DFT results

In2Au6SnSb in Pmm2 by DFT (r2SCAN) (remark: doubtful) -> energy of mixing from InAu3Sn and InAu3Sb in the Pmmn structure -2.480 meV/atom